{"formula": "Hf2CoNi9", "sg": "No. 123", "xc": "r2SCAN", "Fermi-level density of states g(EF) in the presence of SOC [per eV per atom]": 0.73, "E_coh (SOC) [eV atom⁻¹]": 5.10}
{"formula": "Ra2GdNpO6", "sg": "No. 225", "case": "155Gd Mössbauer resonance", "xc": "r2SCAN", "isomer shift δ at the Gd site referred to a source embedded in SmPd3 [mm/s]": 0.44, "Gd Mössbauer quadrupole coupling constant e²qQ [mm/s]": 0.56, "gadolinium electric field gradient (Vzz) [×10²¹ V/m²]": 1.26, "η of the EFG at Gd": 0.00}
{"formula": "TlNiInF6", "sg": "No. 149", "xc": "r2SCAN+U", "opposite-spin valence band edge below the VBM [eV]": 0.17, "energy separation between the spin-up and spin-down conduction band minima [eV]": 0.06}
{"formula": "Sr2MgBi2", "sg": "No. 36", "xc": "r2SCAN+rVV10 shifted to the HSE06 gap", "refractive index along the a axis at 589 nm": 4.33, "refractive index nb at 589 nm": 4.15, "refractive index nc at 589 nm": 4.00}
{"formula": "HfZrMnRh", "sg": "No. 99", "xc": "r2SCAN", "rhodium electric field gradient (Vzz) [×10²¹ V/m²]": -5.74, "η of the EFG at Rh": 0.00}
{"formula": "La3PtSe2", "sg": "No. 71", "xc": "r2SCAN+rVV10", "absorption cross section per particle volume (C_abs/V) for a small sphere immersed in water, 400 to 700 nm [μm²/μm³]": 10, "absorption cross section per particle volume (C_abs/V) for a small sphere immersed in water, 700 to 1350 nm [μm²/μm³]": 13}
{"formula": "La2IrPt", "sg": "P-3m1", "xc": "r2SCAN", "remark": "metallic, and in good metals electrons carry most of the heat", "K/μ": 3.38, "longitudinal speed of sound [km s⁻¹]": 3.50, "shear-wave speed cs [km s⁻¹]": 1.61, "Debye velocity [km s⁻¹]": 1.81, "θD [K]": 183, "minimum lattice thermal conductivity κ_min [W/(m·K)]": 0.43}
{"formula": "Si2C2H3Cl5", "sg": "No. 2", "xc": "r2SCAN+rVV10", "hole effective mass mh* at 18° from the b* axis [m₀]": 1.4, "valence-band hole effective mass at an angle of 20° to c [m₀]": 6.3, "effective hole mass along a direction 22° from the a axis [m₀]": 8.8}